Au3BiS4 (I-42m) | HISS | density of states within about 0.2 eV of the Fermi level 0.256 states/eV per atom